[ωB97M-V//r2SCAN+rVV10 with a CCSD(T) cluster correction] amorphous SiO2 surface with an OH density of 4.1 nm⁻², etch step (*O)3SiF + HCl(g) → (*O)2SiClF + *OH (HCl breaking the Si-O back bond), Si site with initial d(Si–F) = 1.58 Å and d(Si–O) = 1.60, 1.61, 1.63 Å, 1.45 nm² supercell (remark: r2SCAN+rVV10 missed its lab check on barriers; one patch of a glass that a learned potential made; one site of one small amorphous model; the reference surface relaxed to a lower form; the surface is metastable, as it has a lower form): activation energy E_a, referenced to the adsorbed state = 1.47 eV, saddle-point energy relative to the separated reactants = 1.21 eV, activation barrier in the reverse direction = 1.82 eV
[rev-vdW-DF2//r2SCAN+rVV10] Si(100)-(2×1), with one H on each dimer atom, reaction PH2(tBu) → PH(tBu)* + H* (opening one of the surface's Si-Si bonds; PH2(tBu) = (tert-butyl)phosphine), 1.18 nm² cell (remark: r2SCAN+rVV10 missed its lab check on barriers): activation energy E_a referenced to the adsorbed state = 1.07 eV, ΔE‡ relative to the separated reactants = 0.74 eV